First-principles data

Formula	Symmetry	Case	Theory	Result
CeEuCuTeSe2	Cmcm	151Eu Mössbauer spectrum	r2SCAN+rVV10	Eu Mössbauer isomer shift with respect to EuF3 -12.4 mm/s; europium nuclear quadrupole coupling e²Qq -10.05 mm/s; EFG tensor eigenvalue Vzz for Eu -8.00 ×10²¹ V/m²; asymmetry parameter of the electric field gradient at Eu 0.02
EuGe	Cmcm	151Eu Mössbauer spectrum	r2SCAN	Eu Mössbauer isomer shift with respect to EuF3 -8.3 mm/s; europium nuclear quadrupole coupling e²Qq -4.32 mm/s; EFG tensor eigenvalue Vzz for Eu -3.44 ×10²¹ V/m²; asymmetry parameter of the electric field gradient at Eu 0.30
EuSrCs2Sb2	P-4m2, no. 115	recoil-free γ-ray resonance absorption by europium-151	r2SCAN+rVV10	Eu Mössbauer isomer shift with respect to EuF3 -10.1 mm/s; europium nuclear quadrupole coupling e²Qq 8.29 mm/s; EFG tensor eigenvalue Vzz for Eu 6.60 ×10²¹ V/m²; asymmetry parameter of the electric field gradient at Eu 0.00
EuCeB8	Cmmm, no. 65	recoil-free γ-ray resonance absorption by europium-151	r2SCAN	Eu Mössbauer isomer shift with respect to EuF3 -6.4 mm/s; europium nuclear quadrupole coupling e²Qq 8.41 mm/s; EFG tensor eigenvalue Vzz for Eu 6.69 ×10²¹ V/m²; asymmetry parameter of the electric field gradient at Eu 0.60
Ru4EuLaSi4	P4/mmm, no. 123	recoil-free γ-ray resonance absorption by europium-151	r2SCAN	Eu Mössbauer isomer shift with respect to EuF3 -6.4 mm/s; europium nuclear quadrupole coupling e²Qq -23.74 mm/s; EFG tensor eigenvalue Vzz for Eu -18.9 ×10²¹ V/m²; asymmetry parameter of the electric field gradient at Eu 0.00
EuN2H6Br2	C2/m, no. 12	recoil-free γ-ray resonance absorption by europium-151	r2SCAN+rVV10	Eu Mössbauer isomer shift with respect to EuF3 -13.4 mm/s; europium nuclear quadrupole coupling e²Qq -20.97 mm/s; EFG tensor eigenvalue Vzz for Eu -16.7 ×10²¹ V/m²; asymmetry parameter of the electric field gradient at Eu 0.27
BiHgEuK	F-43m, no. 216	recoil-free γ-ray resonance absorption by europium-151	r2SCAN+rVV10	Eu Mössbauer isomer shift with respect to EuF3 -10.3 mm/s; europium nuclear quadrupole coupling e²Qq 0.00 mm/s
Eu2CN2Br2	C2/m, no. 12	recoil-free γ-ray resonance absorption by europium-151	r2SCAN	Eu Mössbauer isomer shift with respect to EuF3 -13.5 mm/s; europium nuclear quadrupole coupling e²Qq 6.63 mm/s; EFG tensor eigenvalue Vzz for Eu 5.28 ×10²¹ V/m²; asymmetry parameter of the electric field gradient at Eu 0.72
Ti2EuNaO6	Pmn21, no. 31	recoil-free γ-ray resonance absorption by europium-151	r2SCAN	Eu Mössbauer isomer shift with respect to EuF3 0.5 mm/s
Bi2Eu2KRb	P4mm, no. 99	recoil-free γ-ray resonance absorption by europium-151	r2SCAN+rVV10	Eu Mössbauer isomer shift with respect to EuF3 -9.4 mm/s; europium nuclear quadrupole coupling e²Qq 4.44 mm/s; EFG tensor eigenvalue Vzz for Eu 3.53 ×10²¹ V/m²; asymmetry parameter of the electric field gradient at Eu 0.03
Ga3CuEu	I4mm, no. 107	recoil-free γ-ray resonance absorption by europium-151	r2SCAN	Eu Mössbauer isomer shift with respect to EuF3 -8.8 mm/s; europium nuclear quadrupole coupling e²Qq 8.84 mm/s; EFG tensor eigenvalue Vzz for Eu 7.03 ×10²¹ V/m²; asymmetry parameter of the electric field gradient at Eu 0.08
EuSO4F	Pnma, no. 62	recoil-free γ-ray resonance absorption by europium-151	r2SCAN	Eu Mössbauer isomer shift with respect to EuF3 1.3 mm/s
EuBaH2I2	P4mm, no. 99	recoil-free γ-ray resonance absorption by europium-151	r2SCAN+rVV10	Eu Mössbauer isomer shift with respect to EuF3 -13.8 mm/s; europium nuclear quadrupole coupling e²Qq 9.56 mm/s; EFG tensor eigenvalue Vzz for Eu 7.60 ×10²¹ V/m²; asymmetry parameter of the electric field gradient at Eu 0.00
EuAlTeO6	P312	151Eu Mössbauer spectrum	r2SCAN	Eu Mössbauer isomer shift with respect to EuF3 1.5 mm/s
InAuEu	Pnma, no. 62	recoil-free γ-ray resonance absorption by europium-151	r2SCAN	Eu Mössbauer isomer shift with respect to EuF3 -8.5 mm/s; europium nuclear quadrupole coupling e²Qq 8.05 mm/s; EFG tensor eigenvalue Vzz for Eu 6.40 ×10²¹ V/m²; asymmetry parameter of the electric field gradient at Eu 0.07
GaEu3Na3Sb4	P63mc, no. 186	recoil-free γ-ray resonance absorption by europium-151	r2SCAN+rVV10	Eu Mössbauer isomer shift with respect to EuF3 -10.9 mm/s; europium nuclear quadrupole coupling e²Qq 5.42 mm/s; EFG tensor eigenvalue Vzz for Eu 4.31 ×10²¹ V/m²; asymmetry parameter of the electric field gradient at Eu 0.76
Cs2EuNb6Br18	R-3	151Eu Mössbauer spectrum	r2SCAN+rVV10	Eu Mössbauer isomer shift with respect to EuF3 -11.6 mm/s; europium nuclear quadrupole coupling e²Qq -1.07 mm/s; EFG tensor eigenvalue Vzz for Eu -0.86 ×10²¹ V/m²; asymmetry parameter of the electric field gradient at Eu 0.00
orthorhombic NiEuO3 perovskite	-	recoil-free γ-ray resonance absorption by europium-151	r2SCAN	Eu Mössbauer isomer shift with respect to EuF3 -0.2 mm/s
C28H18Eu2N4O16S2	P-1, no. 2	recoil-free γ-ray resonance absorption by europium-151	r2SCAN+rVV10	Eu Mössbauer isomer shift with respect to EuF3 -0.4 mm/s
FeEu2H6	Fm-3m, no. 225	recoil-free γ-ray resonance absorption by europium-151	r2SCAN	Eu Mössbauer isomer shift with respect to EuF3 -10.5 mm/s; europium nuclear quadrupole coupling e²Qq 0.00 mm/s
FeEu2SbO6	C2/m, no. 12	recoil-free γ-ray resonance absorption by europium-151	r2SCAN	Eu Mössbauer isomer shift with respect to EuF3 -8.2 mm/s
TaYbEu2O6	C2/m, no. 12	recoil-free γ-ray resonance absorption by europium-151	r2SCAN	Eu Mössbauer isomer shift with respect to EuF3 -10.5 mm/s; europium nuclear quadrupole coupling e²Qq -17.19 mm/s; EFG tensor eigenvalue Vzz for Eu -13.7 ×10²¹ V/m²; asymmetry parameter of the electric field gradient at Eu 0.62
EuTa2O6	Pnma	151Eu Mössbauer spectrum	r2SCAN	Eu Mössbauer isomer shift with respect to EuF3 -11.3 mm/s; europium nuclear quadrupole coupling e²Qq 17.18 mm/s; EFG tensor eigenvalue Vzz for Eu 13.7 ×10²¹ V/m²; asymmetry parameter of the electric field gradient at Eu 0.01
AgEuSb	P63/mmc, no. 194	recoil-free γ-ray resonance absorption by europium-151	r2SCAN+rVV10	Eu Mössbauer isomer shift with respect to EuF3 -11.3 mm/s; europium nuclear quadrupole coupling e²Qq 0.96 mm/s; EFG tensor eigenvalue Vzz for Eu 0.76 ×10²¹ V/m²; asymmetry parameter of the electric field gradient at Eu 0.00